Computed values

Li atom adsorbed on free-standing defective graphene with a tetravacancy, one C and its first-neighbour shell being absent, at the highest point of the minimum-energy path through the sheet by r2SCAN+rVV10 → absolute out-of-plane displacement from the sheet mid-plane 0.00 Å, net Bader charge of Li 0.92 e, Hirshfeld magnetic moment of Li 0.00 μ_B, total magnetization 0 μ_B, minimum Li–C distance 2.27 Å, ΔE$_{def}$(sheet) 0.05 eV
one yttrium atom on an unsupported, defect-free hexagonal bilayer of SiO$_2$, at the highest point of the minimum-energy path through the sheet by r2SCAN+rVV10 (remark: the path didn't fully converge) → absolute out-of-plane displacement from the sheet mid-plane 0.01 Å, net Bader charge of Y 0.84 e, Hirshfeld magnetic moment of Y 0.65 μ_B, total magnetization 1 μ_B, minimum Y–O distance 2.65 Å, minimum Y–Si distance 3.13 Å
individual Al atom on free-standing graphene with a pore-6 defect (six atoms of one ring removed), its 6 edge atoms each decorated with a single H, adsorbed state, relaxed by r2SCAN+rVV10 (remark: this method missed its lab check) → absolute out-of-plane displacement from the sheet mid-plane 1.83 Å
single Pd atom on unsupported 1H-phase MoS$_2$ monolayer with one Mo atom removed, adsorbed state, relaxed by r2SCAN+rVV10 (remark: this method missed its lab check) → absolute out-of-plane displacement from the sheet mid-plane 0.46 Å
single Nb atom on unsupported single-vacancy (SV) graphene, one C removed and the 3 vacancy-edge atoms exchanged for N, adsorbed state, relaxed by r2SCAN+rVV10 (remark: this method missed its lab check) → absolute out-of-plane displacement from the sheet mid-plane 0.75 Å
single Ir atom on freestanding pristine monolayer WS$_2$ in the 1H phase, at the highest point of the minimum-energy path through the sheet by r2SCAN+rVV10 → absolute out-of-plane displacement from the sheet mid-plane 0.55 Å, net Bader charge of Ir -0.04 e, Hirshfeld magnetic moment of Ir 0.23 μ_B, total magnetization 1 μ_B, minimum Ir–S distance 2.30 Å, minimum Ir–W distance 2.43 Å
lead adatom on freestanding polycrystalline-type graphene with a 21.8° tilt grain boundary of pentagon-heptagon (5-7) dislocations, adsorbed state, relaxed by r2SCAN+rVV10 (remark: this method missed its lab check) → absolute out-of-plane displacement from the sheet mid-plane 2.57 Å
defect-free freestanding 1H-MoSe$_2$ monolayer with one Ne atom on it, in its well within the opening by r2SCAN+rVV10 → distance from the centre plane of the sheet 0.00 Å, net Bader charge of neon -0.12 e, nearest-neighbor distance from guest Ne to sheet Mo 2.18 Å, hole enlargement (displacement away from the guest in the sheet plane, averaged over the nearest atoms) 0.27 Å, greatest distance by which a membrane atom is displaced 0.27 Å, total spin moment M$_s$ 0.00 μ_B